With r2SCAN+rVV10, we obtain for Mg2CdZn2Te5 (C2) an enthalpy of formation of -0.7 eV per atom.

With r2SCAN, we obtain for Ra3Cr2S6 (R-3c) an enthalpy of formation of -1.7 eV per atom.